Simulation summary

Formula  System  Functional  Remark  Result
silanol-terminated SiO2 (α-cristobalite, (101) face) with 4.9 single ≡Si–OH sites per nm²  I atom (bonded to Hf; one of 4 alike) of intact adsorbed HfI4, at a coverage of 0.61/nm²  HSE06 ΔSCF on r²SCAN+rVV10 geometries  its lab check passed, but had no case like this  core-level I 3d5/2 binding energy (from the vacuum level of the adsorbate-free surface, calibrated to one measured line) 625.26 eV
monoclinic zirconia  O–Ge defect pair (O_i–Ge_Zr), charge 0, on the O site with 4 Zr at 2.15 to 2.27 Å, atom: O with 1 O at 1.44 Å, 1 Ge at 1.91 Å and 2 Zr at 2.26 to 2.66 Å, part of the defect  PBEsol ΔSCF on r²SCAN geometries  such values missed their lab check  core-level O 1s binding-energy shift (relative to the mean over O's sites in the perfect crystal) 2.72 eV
amorphous InGaZnO4 of low density (5.53 g/cm³)  O atom (neighbours Ga at 1.82 Å (which has 4 O), Zn at 1.98 Å (5 O), In at 2.14 Å (4 O); 2.4 Å from the defect) at an O vacancy (charge 0; the missing O was bonded to 1 In and 2 Ga; nearest metals Ga at 1.6 Å, In at 1.7 Å, Ga at 2.5 Å, Zn at 3.0 Å and Ga at 3.5 Å), 1 eV broadening, energy scale calibrated to ZnO's measured peak  r²SCAN with half a core hole  not checked against measurements; a learned potential made the glass  peak cross-section of the O K-edge absorption (1st of 2 peaks) 1.34 Mb; peak cross-section of the O K-edge absorption (2nd of 2 peaks) 0.92 Mb
gaseous AsH2⁺  singlet, cation of: arsenic dihydride  ωB97X-D3(BJ)  -  zero-point energy 0.347 eV
defect complex of Sn_Ga and H near the interface of amorphous HfO2 on amorphous InGaZnO4  a-InGaZnO4 side of interface 1, d = 6.2 Å  r²SCAN  one site in one model; shallow levels aren't counted  stable charge across the gap of amorphous InGaZnO4 2 e
bare (110)-oriented molybdenum surface  Cl atom (bonded to Hf, and to 2 Mo of the surface) of intact adsorbed HfCl4, at a coverage of 0.89/nm²  r²SCAN ΔSCF on r²SCAN+rVV10 geometries  its lab check passed, but had no case like this  core-level Cl 2p3/2 binding energy (from the Fermi level, calibrated to one measured line) 199.56 eV
Cl/Si(111)  reaction P(SiH3)3(g) + Cl* → P(SiH3)2* + SiH3Cl(g) (exchange with a surface group; the two bonds swap partners) at a surface Si atom, computational cell spanning 1.15 nm^2  HSE06-D3(BJ)//r²SCAN+rVV10  not checked against measurements  adsorption energy before reaction (negative if bound) -0.44 eV; reaction energy (from the separated reactants to the separated products) 0.42 eV; reaction energy (from the separated reactants to the adsorbed products, before desorption) 0.10 eV; desorption energy of the gaseous product 0.32 eV
the aqueous cleavage of the Si-O bond of Si(CH2SiH3)(OH)2-OSiH3 (a cluster model of a low-k film or a silane's monolayer) by OH⁻  3 further explicit waters, etchant at 1 mol/L, associative path  ωB97M-V/C-PCM//B3LYP-D4  this method missed its lab check; the change with temperature is unreliable  log10 of the Eyring rate per bond in s⁻¹ (80 °C, 1 mol/L of etchant) 4.1